First-principles data

When H3O⁺-mediated Ga–P bond hydrolysis in Ga(OH)2(H2O)–PH2 (GaP cluster model) in aqueous solution (4 further explicit waters, etchant at 1 mol/L, hydrolysis) is calculated with ωB97M-V/SMD//B3LYP-D4 (remark: this method missed its lab check; includes the metal's uptake of water; the metal may hold too few waters), the electronic energy of the intermediate relative to the separated reactants (with the bond whole and no new group other than water on the metal) is -74.1 kJ/mol.